DFT results

bare Ru(0001), reaction HfCp(NMe2)3 → C11H22HfN3* + H* (by C-H scission; HfCp(NMe2)3 = (cyclopentadienyl)tris(dimethylamido)hafnium) at a full inhibitor layer of methanesulfonic acid (bound by MeSO3H → CH3SO3* + ½ H2; 5.7 per nm²), 1.57 nm² cell, gas at 10 Pa by transition-state theory on rev-vdW-DF2//r²SCAN+rVV10 (remark: not checked against measurements; a higher saddle may lie on the way; a product has no bond to the surface, and might desorb; an inhibitor lifts off the surface, over an unknown barrier; includes a rearrangement of the surface; the inhibitors move aside, over an unknown barrier; with estimated vibrations) => common logarithm of the rate coefficient for the reverse process (per second) at 250 °C 0.7
Cu2O(100) with 5.6 bridging OH per nm² (a model of copper's native oxide), reaction O-H* + MoO2Br2 → O-MoO2Br* + HBr, 1.43 nm² cell, gas at 10 Pa by transition-state theory on HSE06-D3(BJ)//r²SCAN+rVV10 (remark: r2SCAN+rVV10 missed its lab check on sticking probabilities; the path was followed in a higher electronic state) => common logarithm of the rate coefficient for the reverse process (per second) at 250 °C 6.2, log10 of the reactive uptake coefficient at 250 °C 0.0
bare W(110), reaction C2H5O* + H2 → EtOH + H* at a full inhibitor layer of ethanol (bound by EtOH → C2H5O* + ½ H2; 6.7 per nm²), 1.48 nm² cell, gas at 10 Pa by transition-state theory on rev-vdW-DF2//r²SCAN+rVV10 (remark: r2SCAN+rVV10 missed its lab check on layers' densities and losses; a barrierless path may exist; the saddle may be that of another motion) => common logarithm of the rate coefficient for the reverse process (per second) at 250 °C 11.7, log10 of the reactive uptake coefficient at 250 °C -6.5
amorphous Al2O3 with 7.2 OH per nm², reaction O-H* + Mo(NMe2)4 → O-Mo(NMe2)3* + HNMe2 (Mo(NMe2)4 = tetrakis(dimethylamido)molybdenum) at a full inhibitor layer of bis(dimethylamino)dimethylsilane (bound by SiMe2(NMe2)2 + H* → SiC4H12N* + C2H7N; 1.8 per nm²), 1.11 nm² cell, gas at 10 Pa by transition-state theory on optB88-vdW//r²SCAN+rVV10 (remark: not checked against measurements; from a constrained structure, not a true saddle; its electronic state is in doubt; one patch of a glass that a learned potential made; the slab has a lower form; with estimated vibrations) => common logarithm of the rate coefficient for the reverse process (per second) at 250 °C 10.5